Computed values

| Formula | Symmetry | Method | Result |
|---|---|---|---|
| Cs2Ga2As2O | C2/m | DFT-LDA | average volume per atom 25.0 Å^3/atom |
| TaNi5 | Cmmm | MGGAC | average DOS within approximately ±0.2 eV of the Fermi level 0.780 states/eV per atom |